{"compound": "MgBr2·2H2O", "space_group": "C2/m", "method": "r2SCAN+D3", "density ρ [g/cm³]": 2.89, "energy relative to competing phases [meV atom⁻¹]": -17}
{"compound": "B2C5Os3W5", "space_group": "R3m", "system": "nonmagnetic calculation", "method": "r²SCAN", "density ρ [g/cm³]": 16.26, "E_coh per atom [eV per atom]": 7.72, "N(E_F) [per eV per atom]": 0.328}
{"compound": "RbOsOF4", "space_group": "P4/m", "method": "r²SCAN", "density ρ [g/cm³]": 5.04, "energy relative to competing phases [meV atom⁻¹]": -51, "E_coh per atom [eV per atom]": 4.43}
{"compound": "Br2CsLuSe", "space_group": "Pnma", "method": "r2SCAN+rVV10", "density ρ [g/cm³]": 5.53, "energy relative to competing phases [meV atom⁻¹]": 13, "E_coh per atom [eV per atom]": 4.31}
{"compound": "Mg2GeSiO6", "space_group": "R3", "method": "r²SCAN", "density ρ [g/cm³]": 4.42, "energy relative to competing phases [meV atom⁻¹]": 65, "E_coh per atom [eV per atom]": 5.55}
{"compound": "I7O2P3", "space_group": "P1", "method": "optB86b-vdW", "density ρ [g/cm³]": 3.78}
{"compound": "NaSn2Tl", "space_group": "C2221", "method": "r²SCAN", "density ρ [g/cm³]": 6.15, "energy relative to competing phases [meV atom⁻¹]": 44, "E_coh per atom [eV per atom]": 2.52, "N(E_F) [per eV per atom]": 0.08}
{"compound": "perovskite CoO3Sr", "method": "r²SCAN", "density ρ [g/cm³]": 5.92, "E_coh per atom [eV per atom]": 4.95, "N(E_F) [per eV per atom]": 0.54, "observed": "density 5.605 g/cm³ (perovskite, from unit-cell volume)"}
{"compound": "rock-salt BrK", "method": "r2SCAN+rVV10", "density ρ [g/cm³]": 2.83, "E_coh per atom [eV per atom]": 3.18, "observed": "density 2.75 g/cm³ (rocksalt), cohesive energy 3.08 eV per atom (NaCl type)"}
{"compound": "Y2RuZn3", "space_group": "P21/m", "method": "r²SCAN", "density ρ [g/cm³]": 6.85, "energy relative to competing phases [meV atom⁻¹]": 23, "E_coh per atom [eV per atom]": 3.56, "N(E_F) [per eV per atom]": 0.63}
{"compound": "O4PdS", "space_group": "C2/c", "method": "r²SCAN", "density ρ [g/cm³]": 3.95, "energy relative to competing phases [meV atom⁻¹]": 9, "E_coh per atom [eV per atom]": 4.13}
{"compound": "Na3AlN2", "space_group": "Ibam", "method": "PBE", "density ρ [g/cm³]": 2.37, "energy relative to competing phases [meV atom⁻¹]": 141, "E_coh per atom [eV per atom]": 3.21}
{"compound": "RbVCl3", "space_group": "P63/mmc", "method": "r2SCAN+U+rVV10", "density ρ [g/cm³]": 3.20, "energy relative to competing phases [meV atom⁻¹]": -37}
{"compound": "Sc2Ir6B", "space_group": "Fm-3m", "method": "r²SCAN", "density ρ [g/cm³]": 16.20, "energy relative to competing phases [meV atom⁻¹]": -116, "E_coh per atom [eV per atom]": 7.16, "N(E_F) [per eV per atom]": 0.39}
{"compound": "La2O9Th3", "space_group": "P-3m1", "method": "PBE", "density ρ [g/cm³]": 8.59, "energy relative to competing phases [meV atom⁻¹]": 11, "E_coh per atom [eV per atom]": 7.66}
{"compound": "InLiSn2", "space_group": "P43212", "method": "r²SCAN", "density ρ [g/cm³]": 5.88, "E_coh per atom [eV per atom]": 2.66, "N(E_F) [per eV per atom]": 0.213}